Simulation summary

SCAN predicts that NaAg3SiSe4 (#215) (remark: doubtful) has an average electron effective mass of 0.47 m₀.

r2SCAN meta-GGA gives SrTiF6 (Fm-3m) (remark: doubtful) an average electron effective mass of 5.62 m₀.

r2SCAN+rVV10 gives the cadmium zinc telluride Cd3Zn4Te7 (#160) an average electron effective mass of 0.10 m₀.

AK13 gives MgCu2SnTe4 (I-42m) (remark: doubtful) an average electron effective mass of 0.42 m₀.

r2SCAN meta-GGA gives Sr2TeH2 (#139) (remark: doubtful) an average electron effective mass of 0.42 m₀.

mTASK gives Mg2CdZn3O6 (P3m1) an average electron effective mass of 0.33 m₀.

BEEF-vdW predicts that Mg5Se4Te (R3m) has an average electron effective mass of 0.20 m₀.

vdW-DF-cx predicts that MgGa2PbN4 (I-42m) has an average electron effective mass of 0.10 m₀.

HSE06 hybrid DFT gives the strontium zinc tungsten oxide SrZnW2O8 (#82) an average electron effective mass of 0.89 m₀.

DFT (PBEsol) gives NaMg4PAs2 (P4/mmm) an average electron effective mass of 0.38 m₀.

DFT (PBEsol) gives ordered Al0.5In0.5P0.5Sb0.5 (#8) an average electron effective mass of 0.09 m₀.

HSE06 hybrid DFT gives the radium tin oxide RaSnO3 (#221) an average electron effective mass of 0.17 m₀.

r2SCAN meta-GGA gives Ca3S2Te (P-3m1) an average electron effective mass of 0.41 m₀.

r2SCAN meta-GGA gives the niobium molybdenum oxide Nb2MoO8 (#8) an average electron effective mass of 1.23 m₀.

SCAN gives BePb3S2Te2 (#160) an average electron effective mass of 0.66 m₀.

DFT (PBEsol) gives Rb2K3AgO2Te (#25) an average electron effective mass of 0.54 m₀.

WC predicts that Cs2K2OBr2 (#139) has an average electron effective mass of 0.37 m₀.

r2SCAN meta-GGA gives MgZn3TeS2Se (Amm2) an average electron effective mass of 0.17 m₀.

r2SCAN meta-GGA gives MgY2SiO6 (I4/m) an average electron effective mass of 0.65 m₀.

r2SCAN+D3(BJ)-ATM gives RbAgAu2Se2 (C2/m) an average electron effective mass of 0.35 m₀.

r2SCAN+D3(BJ) gives ordered Cd0.2Hg0.4Zn0.4Te (#160) an average electron effective mass of 0.05 m₀.

r2SCAN meta-GGA gives Ag2PAsO6 (#2) an average electron effective mass of 0.41 m₀.

SCAN predicts that Ba2Sr2P2O (#139) has an average electron effective mass of 0.27 m₀.

DFT (PBEsol) gives Al3As2Sb (Cmc21) an average electron effective mass of 0.18 m₀.